Calculated properties

With HSE06 (partly with r²SCAN force constants) + T-matrix and Boltzmann transport, we obtain for a Cr dopant on a Ga site in gallium(III) arsenide (charge -1, 4 unpaired electrons, no free-carrier scattering, 1e20 defects/cm³) (remark: the same calculation in r2SCAN missed its lab check on dopants that give free carriers; the defect's scattering is probably a little low; leaves out scattering by the defect's spin or reorientation; rough, as its electronic state depends on the k-points) an average inverse relaxation time for phonon-defect scattering at 0.5 THz of 0.87 ns⁻¹, an average inverse relaxation time for phonon-defect scattering at 1 THz of 89 ns⁻¹, an average inverse relaxation time for phonon-defect scattering at 1.5 THz of 93 ns⁻¹, an average inverse relaxation time for phonon-defect scattering at 2 THz of 88 ns⁻¹, an average inverse relaxation time for phonon-defect scattering at 3 THz of 46 ns⁻¹ and an average inverse relaxation time for phonon-defect scattering at 4 THz of 7.2 ns⁻¹.

With r²SCAN + T-matrix and Boltzmann transport, we obtain for a Zr dopant on an Al site in aluminum arsenide (charge +1, no free-carrier scattering, 1e20 defects/cm³) (remark: this method missed its lab check on dopants that give free carriers; the defect's scattering is probably a little low) an average inverse relaxation time for phonon-defect scattering at 0.5 THz of 0.055 ns⁻¹, an average inverse relaxation time for phonon-defect scattering at 1 THz of 1.1 ns⁻¹, an average inverse relaxation time for phonon-defect scattering at 1.5 THz of 12 ns⁻¹, an average inverse relaxation time for phonon-defect scattering at 2 THz of 160 ns⁻¹, an average inverse relaxation time for phonon-defect scattering at 3 THz of 77 ns⁻¹ and an average inverse relaxation time for phonon-defect scattering at 4 THz of 58 ns⁻¹.

With PBEsol (partly with r²SCAN force constants) + T-matrix and Boltzmann transport, we obtain for a N dopant on a C site in 4H-silicon carbide (4H polytype, hexagonal (h) C site, charge +1, no free-carrier scattering, 1e20 defects/cm³) (remark: the same calculation in r2SCAN missed its lab check on dopants that give free carriers; the defect's scattering is probably a little low) an average inverse relaxation time for phonon-defect scattering at 2 THz of 0.0030 ns⁻¹, an average inverse relaxation time for phonon-defect scattering at 3 THz of 0.016 ns⁻¹, an average inverse relaxation time for phonon-defect scattering at 4 THz of 0.056 ns⁻¹, an average inverse relaxation time for phonon-defect scattering at 6 THz of 0.35 ns⁻¹, an average inverse relaxation time for phonon-defect scattering at 8 THz of 1.9 ns⁻¹ and an average inverse relaxation time for phonon-defect scattering at 12 THz of 7.6 ns⁻¹.

Calculations on interstitial Al in bixbyite In2O3 (space group Ia-3) (charge +3, no free-carrier scattering, 1e20 defects/cm³) with PBEsol (partly with r²SCAN force constants) + T-matrix and Boltzmann transport (remark: the same calculation in r2SCAN missed its lab check on dopants that give free carriers; the defect's scattering is probably a little low) yield an average inverse relaxation time for phonon-defect scattering at 0.5 THz of 0.29 ns⁻¹, an average inverse relaxation time for phonon-defect scattering at 1 THz of 6.9 ns⁻¹, an average inverse relaxation time for phonon-defect scattering at 1.5 THz of 73 ns⁻¹, an average inverse relaxation time for phonon-defect scattering at 2 THz of 99 ns⁻¹, an average inverse relaxation time for phonon-defect scattering at 3 THz of 140 ns⁻¹ and an average inverse relaxation time for phonon-defect scattering at 4 THz of 140 ns⁻¹.

Calculations on a B dopant on a Mg site in magnesia (charge -1, B relaxed off the site, no free-carrier scattering, 1e20 defects/cm³) with PBEsol (partly with r²SCAN force constants) + T-matrix and Boltzmann transport (remark: the same calculation in r2SCAN missed its lab check on dopants that give free carriers; the defect's scattering is probably a little low) yield an average inverse relaxation time for phonon-defect scattering at 2 THz of 1.2 ns⁻¹, an average inverse relaxation time for phonon-defect scattering at 3 THz of 7.6 ns⁻¹, an average inverse relaxation time for phonon-defect scattering at 4 THz of 44 ns⁻¹, an average inverse relaxation time for phonon-defect scattering at 6 THz of 180 ns⁻¹, an average inverse relaxation time for phonon-defect scattering at 8 THz of 160 ns⁻¹ and an average inverse relaxation time for phonon-defect scattering at 12 THz of 210 ns⁻¹.

Calculations on interstitial Co in C (space group Fd-3m) (charge -1, no free-carrier scattering, 1e20 defects/cm³) with HSE06 (partly with r²SCAN force constants) + T-matrix and Boltzmann transport (remark: the same calculation in r2SCAN missed its lab check on dopants that give free carriers; from a small supercell, whose images affect the defect strongly) yield an average inverse relaxation time for phonon-defect scattering at 4 THz of 7.0 ns⁻¹, an average inverse relaxation time for phonon-defect scattering at 6 THz of 590 ns⁻¹, an average inverse relaxation time for phonon-defect scattering at 8 THz of 240 ns⁻¹, an average inverse relaxation time for phonon-defect scattering at 12 THz of 110 ns⁻¹, an average inverse relaxation time for phonon-defect scattering at 16 THz of 200 ns⁻¹ and an average inverse relaxation time for phonon-defect scattering at 24 THz of 180 ns⁻¹.

With HSE06 (partly with r²SCAN force constants) + T-matrix and Boltzmann transport, we obtain for W on Ge's site in zinc-blende GeSi (space group F-43m) (ordered model, neutral, 2 unpaired electrons, 1e20 defects/cm³) (remark: the same calculation in r2SCAN missed its lab check; leaves out scattering by the defect's spin or reorientation; from a small supercell, whose images affect the defect strongly; the real, disordered material conducts heat much less well) an average inverse relaxation time for phonon-defect scattering at 0.5 THz of 0.043 ns⁻¹, an average inverse relaxation time for phonon-defect scattering at 1 THz of 0.85 ns⁻¹, an average inverse relaxation time for phonon-defect scattering at 1.5 THz of 7.5 ns⁻¹, an average inverse relaxation time for phonon-defect scattering at 2 THz of 140 ns⁻¹, an average inverse relaxation time for phonon-defect scattering at 3 THz of 110 ns⁻¹ and an average inverse relaxation time for phonon-defect scattering at 4 THz of 67 ns⁻¹.

Calculations on a Li dopant on an In site in indium(III) phosphide (charge -2, no free-carrier scattering, 1e20 defects/cm³) with HSE06 (partly with r²SCAN force constants) + T-matrix and Boltzmann transport (remark: the same calculation in r2SCAN missed its lab check on dopants that give free carriers; the defect's scattering is probably a little low; the change in the bonds probably reaches beyond the atoms calculated) yield an average inverse relaxation time for phonon-defect scattering at 0.5 THz of 0.094 ns⁻¹, an average inverse relaxation time for phonon-defect scattering at 1 THz of 1.8 ns⁻¹, an average inverse relaxation time for phonon-defect scattering at 1.5 THz of 15 ns⁻¹, an average inverse relaxation time for phonon-defect scattering at 2 THz of 44 ns⁻¹ and an average inverse relaxation time for phonon-defect scattering at 3 THz of 100 ns⁻¹.

Calculations on a Zn dopant on a Ga site in alpha-gallium(III) oxide (charge -1, no free-carrier scattering, 1e20 defects/cm³) with PBEsol (partly with r²SCAN force constants) + T-matrix and Boltzmann transport (remark: the same calculation in r2SCAN missed its lab check on dopants that give free carriers; the defect's scattering is probably a little low) yield an average inverse relaxation time for phonon-defect scattering at 1.5 THz of 0.16 ns⁻¹, an average inverse relaxation time for phonon-defect scattering at 2 THz of 0.53 ns⁻¹, an average inverse relaxation time for phonon-defect scattering at 3 THz of 5.7 ns⁻¹, an average inverse relaxation time for phonon-defect scattering at 4 THz of 23 ns⁻¹, an average inverse relaxation time for phonon-defect scattering at 6 THz of 29 ns⁻¹ and an average inverse relaxation time for phonon-defect scattering at 8 THz of 67 ns⁻¹.

With HSE06 (partly with r²SCAN force constants) + T-matrix and Boltzmann transport, we obtain for interstitial Mn in aluminum nitride (charge +1, no free-carrier scattering, 1e20 defects/cm³) (remark: the same calculation in r2SCAN missed its lab check on dopants that give free carriers; the defect's scattering is probably a little low) an average inverse relaxation time for phonon-defect scattering at 2 THz of 0.67 ns⁻¹, an average inverse relaxation time for phonon-defect scattering at 3 THz of 3.6 ns⁻¹, an average inverse relaxation time for phonon-defect scattering at 4 THz of 12 ns⁻¹, an average inverse relaxation time for phonon-defect scattering at 6 THz of 55 ns⁻¹, an average inverse relaxation time for phonon-defect scattering at 8 THz of 99 ns⁻¹ and an average inverse relaxation time for phonon-defect scattering at 12 THz of 120 ns⁻¹.

With HSE06 (partly with r²SCAN force constants) + T-matrix and Boltzmann transport, we obtain for a Zr dopant on an In site in indium gallium zinc oxide (space group R3m, rhombohedral) (ordered model, charge +1, no free-carrier scattering, 1e20 defects/cm³) (remark: the same calculation in r2SCAN missed its lab check on dopants that give free carriers; the defect's scattering is probably a little low; the change in the bonds probably reaches beyond the atoms calculated; the real, disordered material conducts heat much less well) an average inverse relaxation time for phonon-defect scattering at 0.5 THz of 0.0067 ns⁻¹, an average inverse relaxation time for phonon-defect scattering at 1 THz of 0.13 ns⁻¹, an average inverse relaxation time for phonon-defect scattering at 1.5 THz of 3.3 ns⁻¹, an average inverse relaxation time for phonon-defect scattering at 2 THz of 3.0 ns⁻¹, an average inverse relaxation time for phonon-defect scattering at 3 THz of 39 ns⁻¹ and an average inverse relaxation time for phonon-defect scattering at 4 THz of 27 ns⁻¹.

Calculations on interstitial Ti in silicon (charge +1, 3 unpaired electrons, no free-carrier scattering, 1e20 defects/cm³) with PBEsol (partly with r²SCAN force constants) + T-matrix and Boltzmann transport (remark: the same calculation in r2SCAN missed its lab check on dopants that give free carriers; leaves out scattering by the defect's spin or reorientation) yield an average inverse relaxation time for phonon-defect scattering at 1 THz of 0.12 ns⁻¹, an average inverse relaxation time for phonon-defect scattering at 1.5 THz of 0.67 ns⁻¹, an average inverse relaxation time for phonon-defect scattering at 2 THz of 2.4 ns⁻¹, an average inverse relaxation time for phonon-defect scattering at 3 THz of 25 ns⁻¹, an average inverse relaxation time for phonon-defect scattering at 4 THz of 93 ns⁻¹ and an average inverse relaxation time for phonon-defect scattering at 6 THz of 140 ns⁻¹.